Computed values

With HSE, we obtain for HIrSSe (space group R3m, #160) a calculated smallest direct gap of 2.708 eV.

With HSEsol, we obtain for LuAl (space group Pm$\bar{3}$m, #221) a volume of 21.3 Å³ per atom.

Calculations on RbZnP (space group P$\bar{6}$m2, #187) with GGA-PBEsol yield a volume of 25.3 Å³ per atom.

With PBEsol+SOC, we obtain for Sn5S3Se2 (space group C2/m) (remark: doubtful: it includes the strain energy of another functional's geometry) a formation energy of -0.45 eV per atom.

With GGA-PBEsol, we obtain for ScRh$_3$B$_2$ (space group P6/mmm, #191) (on the lattice of YRh3B2) a resistivity times mean free path, ρλ (along c) of 5.865 10⁻¹⁶ Ω m².

With DFT-LDA, we obtain for HfGeO$_4$ (space group I4$_1$/a, #88) (+2.4% uniaxial strain along [100], other dimensions held) a calculated band gap of 3.84 eV.

Calculations on CN (space group Pnnm) with HSE yield a calculated smallest direct gap of 6.093 eV.

Calculations on Zn$_3$HgSe$_4$ (space group Amm2, #38) with GGA-PBEsol yield a highest zone-centre vibration of the computed cell of 223.1 cm⁻¹ and an energy of mixing from HgSe and ZnSe in the P42/mnm structure of 19.08 meV/atom.